DFT results

crystal & space group & method & lattice parameter a [Å] & cell length c [Å] & ρ$_{calc}$ [g/cm^3] & average nearest-neighbor distance [Å] \\
\hline
HgZnSSe & R3m & PBEsol & 4.047 & 80.41 & 6.587 & 2.432 \\